At the r²SCAN level, Sn₆Ru₄Ce(001) surface (I4̄2m) (film thickness 4.9 Å) shows an average distance from each atom to its closest neighbor of 2.772 angstrom, a slab thickness between the outermost nuclei of 3.758 angstrom and a minimum distance between any two atoms of 2.707 angstrom.
At the r²SCAN level, AlGa₂LaMg(100) surface (I4̄m2) (film thickness 4.3 Å) shows an average distance from each atom to its closest neighbor of 2.694 angstrom, a slab thickness between the outermost nuclei of 3.442 angstrom and a minimum distance between any two atoms of 2.531 angstrom.
At the r²SCAN level, CoCrV₂(110) surface (P4/mmm) (film thickness 4.1 Å) (remark: doubtful) shows an average distance from each atom to its closest neighbor of 2.392 angstrom, a slab thickness between the outermost nuclei of 2.196 angstrom and a minimum distance between any two atoms of 2.367 angstrom.
At the r²SCAN level, the (001) surface of Ti4Mo (P21/m) (8.0 Å film) shows an average distance from each atom to its closest neighbor of 2.634 angstrom, a slab thickness between the outermost nuclei of 6.153 angstrom and a minimum distance between any two atoms of 2.597 angstrom.
According to HSE, ordered Zr₀.₅Ti₀.₅O₂(110) surface (I4₁md) (film thickness 4.7 Å) has an average distance from each atom to its closest neighbor of 1.853 angstrom, a slab thickness between the outermost nuclei of 4.213 angstrom and a minimum distance between any two atoms of 1.805 angstrom.
According to GGA-PBEsol, a slab model of the (110) surface of AlZnAuSc (approximately 9 Å thick, with Cd on the outermost Zn sites) has an average distance from each atom to its closest neighbor of 2.710 angstrom, a thickness between the outermost atoms of 8.422 angstrom and a nearest-neighbour distance from a substitution site to the rest of the slab of 2.802 angstrom.
According to r²SCAN, CuPt₃(110) surface (P4/mmm) (film thickness 5.8 Å) has an average distance from each atom to its closest neighbor of 2.631 angstrom, a slab thickness between the outermost nuclei of 3.901 angstrom and a minimum distance between any two atoms of 2.608 angstrom.
At the GGA-PBEsol level, Ni₂PdCo(112̄0) surface (P3m1) (film thickness 6.4 Å) shows an average distance from each atom to its closest neighbor of 2.395 angstrom, a slab thickness between the outermost nuclei of 5.509 angstrom and a minimum distance between any two atoms of 2.319 angstrom.
At the r²SCAN level, ordered In₀.₄Ga₀.₆As₀.₄Sb₀.₆(100) surface (Imm2) (film thickness 4.3 Å) shows an average distance from each atom to its closest neighbor of 2.564 angstrom, a slab thickness between the outermost nuclei of 3.298 angstrom and a minimum distance between any two atoms of 2.389 angstrom.
At the HSE level, TlYSSe(112̄0) surface (P6₃mc) (film thickness 4.0 Å) shows an average distance from each atom to its closest neighbor of 2.744 angstrom, a slab thickness between the outermost nuclei of 2.355 angstrom and a minimum distance between any two atoms of 2.577 angstrom.
According to GGA-PBEsol, a slab model of the (110) surface of ZnTi₂Zr₃ (approximately 9 Å thick, with Mn on the outermost Ti sites) has an average distance from each atom to its closest neighbor of 2.594 angstrom, a thickness between the outermost atoms of 6.766 angstrom and a nearest-neighbour distance from a substitution site to the rest of the slab of 2.444 angstrom.
According to r2SCAN+rVV10, an ultrathin sheet of ReSnS₄ (Pmma) (1L) has an average distance from each atom to its closest neighbor of 2.295 angstrom, a thickness between the outermost atoms of 9.262 angstrom, an a-axis lattice constant of 3.151 angstrom and a b of 9.544 angstrom.
According to HSE, Zn₂SrK₂S₄(010) surface (C2/m) (film thickness 8.0 Å) has an average distance from each atom to its closest neighbor of 2.492 angstrom, a slab thickness between the outermost nuclei of 6.495 angstrom and a minimum distance between any two atoms of 2.148 angstrom.
According to r²SCAN, NbSi₂C₃(100) surface (Imm2) (film thickness 9.4 Å) has an average distance from each atom to its closest neighbor of 1.884 angstrom, a slab thickness between the outermost nuclei of 7.968 angstrom and a minimum distance between any two atoms of 1.806 angstrom.
According to r²SCAN, the (010) surface of Ti4W (P21/m) (4.6 Å film) has an average distance from each atom to its closest neighbor of 2.561 angstrom, a slab thickness between the outermost nuclei of 2.708 angstrom and a minimum distance between any two atoms of 2.535 angstrom.
At the r²SCAN level, NiTiP(001) surface (Pnma) (film thickness 10.3 Å) shows an average distance from each atom to its closest neighbor of 2.345 angstrom, a slab thickness between the outermost nuclei of 9.138 angstrom and a minimum distance between any two atoms of 2.224 angstrom.
According to r²SCAN, BiAu₄Pd₅(110) surface (P4/mmm) (film thickness 4.7 Å) has an average distance from each atom to its closest neighbor of 2.749 angstrom, a slab thickness between the outermost nuclei of 3.069 angstrom and a minimum distance between any two atoms of 2.731 angstrom.
At the r²SCAN level, CuNb₂Ti(110) surface (P4mm) (film thickness 9.2 Å) shows an average distance from each atom to its closest neighbor of 2.667 angstrom, a slab thickness between the outermost nuclei of 6.877 angstrom and a minimum distance between any two atoms of 2.631 angstrom.
According to GGA-PBEsol, a slab model of the (010) surface of AlNi₅ (~11 Å slab cut parallel to {110} of the cubic parent structure, with Co occupying the outermost Ni sites) has an average distance from each atom to its closest neighbor of 2.416 angstrom, a thickness between the outermost atoms of 9.740 angstrom and a nearest-neighbour distance from a substitution site to the rest of the slab of 2.388 angstrom.
At the GGA-PBEsol level, the (110) surface of MoMn2Al (P4/mmm) (4.2 Å film) (remark: doubtful) shows an average distance from each atom to its closest neighbor of 2.451 angstrom, a slab thickness between the outermost nuclei of 2.752 angstrom and a minimum distance between any two atoms of 2.401 angstrom.
At the r²SCAN level, ScYSb₂(112̄0) surface (P3̄m1) (film thickness 12.6 Å) shows an average distance from each atom to its closest neighbor of 2.924 angstrom, a slab thickness between the outermost nuclei of 10.78 angstrom and a minimum distance between any two atoms of 2.814 angstrom.
According to r²SCAN, the (11-20) surface of Nb3WCN3 (P3m1) (4.4 Å film) has an average distance from each atom to its closest neighbor of 2.092 angstrom, a slab thickness between the outermost nuclei of 2.856 angstrom and a minimum distance between any two atoms of 2.030 angstrom.
According to GGA-PBEsol, a slab model of the (100) surface of Al₃IrLa (approximately 9 Å thick, with In on the outermost Al sites) has an average distance from each atom to its closest neighbor of 2.616 angstrom, a thickness between the outermost atoms of 7.581 angstrom and a nearest-neighbour distance from a substitution site to the rest of the slab of 2.660 angstrom.
At the r²SCAN level, the (101) surface of Fe5Si (P4/mmm) (10.6 Å film) shows an average distance from each atom to its closest neighbor of 2.425 angstrom, a slab thickness between the outermost nuclei of 9.963 angstrom and a minimum distance between any two atoms of 2.375 angstrom.